* MgZnSe2 in P3m1: PET-OMat-S+D3(BJ) (machine-learned potential) B0 55 GPa
* orthorhombic GaIr₂Hf in Fmmm: PET-OMat-S (machine-learned potential) B0 213 GPa
* monoclinic SnAgFrCl₂F₄ in C2: PET-MAD-S 1.6+D3(BJ) (machine-learned potential) B0 23 GPa
* trigonal Zn₂CdSe₂Te in P3m1: PBEsol B0 54 GPa
* monoclinic Al₄PtNi₇ in Pm: PET-OMat-S (machine-learned potential) B0 176 GPa
* cubic CuBe₃S₄ in P-43m: MACE-MPA-0 (machine-learned potential) B0 76 GPa
* LaNi2Ga5 in Immm: PBEsol B0 102 GPa
* tetragonal RhIr₂Cr in I4/mmm: PBEsol B0 323 GPa
* tetragonal Al₅Y₄La in P4/mmm: PBEsol B0 65 GPa
* Nb5Ru3 in P4/mmm: PET-OMAD-S (machine-learned potential) B0 214 GPa
* monoclinic PtPdTi₁₀ in C2/m: EAM (force field) B0 129 GPa
* monoclinic CoVMn₂Mo₂ in C2/m: HSE06 B0 290 GPa